Simulation summary

When substitutional iodine on the selenium site in cristobalite-like GeSe2 (I-42d) is calculated with DD-RSH-CAM (remark: this method missed its lab check), the transition level above valence band (+1/-1) is 1.72 eV and the transition level below conduction band (+1/-1) is 1.13 eV.

We ran DD-RSH-CAM on Be on Zn's site in ZnInGaO4 (R3m) (remark: a charge may not be stable; the host's gap may be too wide) and found that its transition level above valence band (+4/+3) is 0.10 eV.

We ran hybrid DFT (HSE06) on copper in an interstitial position next to substitutional calcium on the aluminum site in corundum (Al2O3) (in its lowest form at each charge) (remark: not checked against measurements) and found that its transition level above valence band (+2/+1) is 1.18 eV, its pressure coefficient of the transition level's height above the valence band (+2/+1) is -10 meV/GPa and its pressure coefficient of the transition level's depth below the conduction band (+2/+1) is 61 meV/GPa.

We ran r2SCAN+rVV10 on free-standing 2H-WS2 monolayer with Ta at the S site (remark: such values missed their lab check) and found that its transition level above valence band (+1/0) is 0.95 eV, its transition level below conduction band (+1/0) is 1.02 eV, its transition level relative to the vacuum level (+1/0) is -5.00 eV, its transition level above valence band (0/-1) is 2.26 eV, its transition level below conduction band (0/-1) is -0.29 eV and its transition level relative to the vacuum level (0/-1) is -3.69 eV.